Calculated properties

We ran r2SCAN+rVV10 on cubic ZrB12(111) on cubic MgPd(111) and found that its work of separation is 3.16 J/m2, its shortest distance across the interface is 2.23 Å and its junction contact potential is 1.20 eV.
When a GaS/Mo0.5W0.5Te2 van der Waals heterostructure is calculated with r2SCAN+rVV10 with HSE06 band edges, the conduction band offset Ec(top layer) − Ec(bottom layer) is 0.0891 eV.
When trigonal Pr2O2Se(01-11) on cubic Ge(100), fit 2 is calculated with r2SCAN+rVV10, the work of separation is 0.825 J/m2, the shortest distance across the interface is 2.09 Å and the interface dipole is -1.68 eV.
We ran DFT-r2SCAN on amorphous Sc2Sn2O7 on 4H-SiC (remark: a learned potential made the glass) and found that its mass density of the insulator is 4.87 g/cm3 and its gate dielectric optical permittivity ε_opt is 3.88.
When orthorhombic BaTiO3(100) on cubic CaS(100), fit 2 is calculated with r2SCAN+rVV10, the work of separation is 0.725 J/m2, the shortest distance across the interface is 2.40 Å and the interface dipole is 0.470 eV.
We ran r2SCAN+rVV10 on I4/mmm In(001) on P63/mcm Hf5Si3(10-10) and found that its work of separation is 2.69 J/m2, its shortest distance across the interface is 2.68 Å and its junction contact potential is 0.236 eV.
We ran r2SCAN+rVV10 on L21 Co2MnAl(100) on fcc Pd(100), fit 2 and found that its work of separation is 5.19 J/m2, its shortest distance across the interface is 2.54 Å and its junction contact potential is -0.839 eV.
We ran DFT-r2SCAN on intermetallic Ti2NbAl5 in I4/mmm and found that its net magnetic moment μ is 0.00 μ_B/atom.
We ran r2SCAN+rVV10 on fcc Cu(111) on cubic LuRh2(111) and found that its work of separation is 3.76 J/m2, its shortest distance across the interface is 2.59 Å and its junction contact potential is -0.507 eV.
We ran r2SCAN+rVV10 on Pm-3m ThRh3(110) on R-3m LaSb5O12(10-14) and found that its shortest distance across the interface is 2.03 Å.
We ran r2SCAN+rVV10 on 2L-ThNI (remark: this method failed a lab check: normal stiffness) and found that its normal interface stiffness (Knn) is 31.7 GPa/nm.
We ran r2SCAN+rVV10 on Pbcn Mo2C(101) on I-42m Zr3GeO8(101) and found that its shortest distance across the interface is 2.02 Å and its interface dipole is 0.613 eV.
When a film of monoclinic TaON(111) on orthorhombic Li2PdO2(001) is calculated with r2SCAN+rVV10 with HSE06 band edges, the valence band offset Ev(film) − Ev(substrate) is -0.121 eV and the conduction band offset Ec(film) − Ec(substrate) is -0.290 eV.
We ran r2SCAN+rVV10 with HSE06 band edges on cubic TiC(100)/orthorhombic Sb2S3(100) (remark: this method failed a lab check: a barrier's change between two metals on one substrate) and found that its n-SBH is 0.673 eV and its p-SBH is 1.11 eV.
We ran r2SCAN+rVV10 with HSE06 band edges on a GaGeTe/PtSeTe van der Waals heterostructure and found that its conduction band offset Ec(top layer) − Ec(bottom layer) is -0.0788 eV.
We ran r2SCAN+rVV10 with HSE06 band edges on a film of hexagonal GaS(0001) on cubic Ge(111) and found that its valence band offset Ev(film) − Ev(substrate) is -1.35 eV and its conduction band offset Ec(film) − Ec(substrate) is 0.257 eV.
We ran r2SCAN+rVV10 on cubic RbF(100) on cubic GaAs(110), fit 2 and found that its work of separation is 0.171 J/m2, its shortest distance across the interface is 3.48 Å and its interface dipole is -0.213 eV.
We ran r2SCAN+rVV10 with HSE06 band edges on a film of trigonal MgBr2(0001) on cubic GaP(110), fit 3 and found that its valence band offset Ev(film) − Ev(substrate) is -2.22 eV and its conduction band offset Ec(film) − Ec(substrate) is 1.03 eV.
When a film of ferroelectric orthorhombic ZrO2(110) on cubic Cs2PtCl6(110), fit 2 is calculated with r2SCAN+rVV10 with HSE06 band edges, the valence band offset Ev(film) − Ev(substrate) is 0.780 eV and the conduction band offset Ec(film) − Ec(substrate) is 3.13 eV.
When rhombohedral CaPdF6(01-12) on orthorhombic Ta3N5(001), fit 2 is calculated with r2SCAN+rVV10, the work of separation is 1.47 J/m2, the shortest distance across the interface is 2.00 Å and the interface dipole is 1.74 eV.
When P42/mnm ZnF2(100) on R-3c InBO3(10-14) is calculated with r2SCAN+rVV10 with HSE06 band edges, the valence band offset Ev(film) − Ev(substrate) is -1.79 eV and the conduction band offset Ec(film) − Ec(substrate) is -0.400 eV.
In experiments on the interface of ZnTe with CdSe, the conduction band offset is 1.35 eV (ZnTe's edge is the higher, film) and the valence band offset is 0.7 eV (ZnTe's edge is the higher, derived from conduction offset and gaps). When the junction between CdSe and ZnTe, (001) orientation, at the in-plane lattice constant of InP is calculated with HSE06 + SOC, the conduction band offset Ec(second layer) − Ec(first layer) is 1.61 eV, the valence band offset Ev(first layer) − Ev(second layer) is -0.894 eV, the theoretical bandgap of the first layer is 1.30 eV and the theoretical bandgap of the second layer is 2.02 eV.
We ran r2SCAN+rVV10 with HSE06 band edges on a film of rhombohedral InSe(0001) on orthorhombic Ta3N5(001) and found that its valence band offset Ev(film) − Ev(substrate) is -0.618 eV and its conduction band offset Ec(film) − Ec(substrate) is -1.73 eV.
We ran DFT-r2SCAN on hafnium tin oxide (Hf3SnO8) in P2 and found that its E_form is -3.29 eV/atom.
We ran DFT-r2SCAN on lanthanum ruthenium germanide (LaRu2Ge2) in I4/mmm and found that its density is 8.58 g/cm3, its energy above the convex hull of competing phases is -129 meV/atom, its cohesion energy is 5.59 eV/atom and its DOS(EF) is 0.38 per eV per atom.
We ran DFT-r2SCAN on C3 Se2 Y6 in C2/m (remark: the magnetic order is undecided) and found that its net magnetic moment μ is 0.09 μ_B/atom.
When P-6m2 MoP(0001) on R-3m Sr3P2O8(0001) is calculated with r2SCAN+rVV10, the shortest distance across the interface is 2.57 Å and the interface dipole is 3.62 eV.
When a film of rock-salt LuN(100) on cubic Ca3SnO(100) is calculated with r2SCAN+rVV10 with HSE06 band edges, the valence band offset Ev(film) − Ev(substrate) is -2.14 eV and the conduction band offset Ec(film) − Ec(substrate) is -1.32 eV.
We ran r2SCAN+rVV10 on Im-3m Nb(110) on F-43m CdTe(110) (remark: this method failed a lab check: work of separation) and found that its work of separation is 1.91 J/m2.
When pyrochlore Bi2Ir2O7(111) on fcc Al(111) is calculated with r2SCAN+rVV10, the work of separation is 3.53 J/m2, the shortest distance across the interface is 1.81 Å and the junction contact potential is 1.62 eV.
We ran r2SCAN+rVV10 on single-layer SnSe2/RhTe2 and found that its unrelaxed work of separation W_sep is 0.340 J/m2, its vertical distance between the monolayer and the surface is 3.06 Å, its contact work function is 5.18 eV and its VL shift on addition of the two-dimensional layer is 0.00397 eV.
When rhombohedral RhF3(0001) on tetragonal Ca3BN3(110) is calculated with r2SCAN+rVV10, the work of separation is 3.09 J/m2, the shortest distance across the interface is 1.84 Å and the interface dipole is 3.67 eV.